DFT results

PBEsol on HSE06 geometries run on rutile SnO2 (space group P42/mnm, No. 136), pair made of tin-site tantalum and tin-site zinc (Ta_{Sn}–Zn_{Sn}), charge +1, spin 1, about C1 symmetry, nucleus: Sn with 6 O at 2.01 to 2.15 Å, 2.15 Å from the atom with the most spin, mean of 2 alike (remark: not a gapped ground state in this method; the isotropic part lacks core polarization) finished: Fermi contact term of the ¹¹⁹Sn hyperfine interaction = 94.6 MHz, anisotropic ¹¹⁹Sn hyperfine coupling constant b (A∥ = a + 2b) = 2.19 MHz